Computed values

| compound | system | method | remark | ¹⁷O quadrupolar coupling constant C_Q [MHz] | η_Q |
|---|---|---|---|---|---|
| amorphous InGaZnO₄ | O atom (bonded to 2 In and 1 Ga; 2.70 Å from the defect) at interstitial H (charge +1; as a hydroxyl; nearest metals Zn at 2.3 Å, Zn at 2.4 Å, Zn at 2.5 Å, In at 2.5 Å and In at 2.7 Å) | r2SCAN | such values missed their lab check; a learned potential made the glass | -4.14 | 0.72 |